Simulation summary

Calculations on AgAu2Cu2 in C2/m with OFR2 yield a density of states within about 0.4 eV of the Fermi energy of 0.282 states/eV per atom.

With HSE06 hybrid DFT, we obtain for B6MoW2 in R-3m a density of states within about 0.4 eV of the Fermi energy of 0.354 states/eV per atom.

With HSE06 hybrid DFT, we obtain for Nb3O8W in Pm-3m (+1.6% axial strain in the [111] direction) a density of states within about 0.4 eV of the Fermi energy of 0.707 states/eV per atom, a strain-induced change in total energy of 0.293 meV atom⁻¹ and a uniaxial stress σ (positive in tension) of 1.623 GPa.

With r2SCAN meta-GGA, we obtain for Al6CoIr2Nb3 in Cmmm a density of states within about 0.4 eV of the Fermi energy of 0.337 states/eV per atom and a largest normal-mode wavenumber at the simulation cell's Brillouin-zone center of 401.2 cm⁻¹.

With DFT-LDA, we obtain for As4B2In5Sb3 in R3m a density of states within about 0.4 eV of the Fermi energy of 0.103 states/eV per atom.

Calculations on W3VSe4Te4 in Pmm2 with r2SCAN+rVV10 yield a density of states within about 0.4 eV of the Fermi energy of 0.272 states/eV per atom.

With r2SCAN meta-GGA, we obtain for Ta4NbV2 in Cmmm a density of states within about 0.4 eV of the Fermi energy of 0.903 states/eV per atom, a largest normal-mode wavenumber at the simulation cell's Brillouin-zone center of 327.1 cm⁻¹ and a ΔE_mix vs. P6/mmm Ta4V3 and P6/mmm Ta4Nb3 of -2.637 meV atom⁻¹.

With DFT (PBEsol), we obtain for Al6CoCu2Ir2Ni in I4mm a density of states within about 0.4 eV of the Fermi energy of 0.290 states/eV per atom, a GH of 98.20 GPa, an E_Hill of 249.6 GPa, a largest normal-mode wavenumber at the simulation cell's Brillouin-zone center of 405.9 cm⁻¹, a ΔE_mix vs. P4mm IrCoCuAl3 and P4mm IrNiCuAl3 of 1.184 meV atom⁻¹ and a Hill-averaged Poisson ratio of 0.271.

With DFT (PBEsol), we obtain for Co3InN in Pm-3m a density of states within about 0.4 eV of the Fermi energy of 0.784 states/eV per atom, a spin polarization near the Fermi level of -36.50 % and a largest local spin magnetic moment μ_spin of 0.855 μB.

With HSE06 hybrid DFT, we obtain for Sc2Zr2FeRuCo2 in I4mm a density of states within about 0.4 eV of the Fermi energy of 0.275 states/eV per atom, a GH of 79.68 GPa, an E_Hill of 203.2 GPa, a largest normal-mode wavenumber at the simulation cell's Brillouin-zone center of 315.7 cm⁻¹, a ΔE_mix vs. P4mm ScZrRuCo and P4mm ScZrFeCo of 8.636 meV atom⁻¹ and a Hill-averaged Poisson ratio of 0.275.

Calculations on Bi3CaSr in C2/c with WC yield a density of states within about 0.4 eV of the Fermi energy of 0.422 states/eV per atom.

With rMGGAC, we obtain for ordered Fe3Al0.5Ga0.5Si2 in I4/mmm a density of states within about 0.4 eV of the Fermi energy of 0.534 states/eV per atom.